Simulation summary

When the etch step (*Si)SiF3 + HF(g) + NH3(g) → *SiH + NH3(g) + SiF4(g) (HF breaking the last Si-Si back bond, with NH3 as the proton's relay; once the site has reacted with 2 HF) on (110) surface of silicon with every outermost atom terminated by a single hydrogen atom (in-plane cell area of 1.25 nm²) is calculated with transition-state theory on HSE06-D3(BJ)//r²SCAN+rVV10 with a ωB97M-V cluster correction (remark: r2SCAN+rVV10 missed its lab check on barriers), the log10 of the rate constant of crossing the barrier in s⁻¹ (from an intermediate, 25 °C) is 6.1, the log10 of the rate constant of crossing the barrier in s⁻¹ (from an intermediate, 250 °C) is 9.4 and the log10 of the rate constant of crossing the barrier in s⁻¹ (from an intermediate, 600 °C) is 11.1.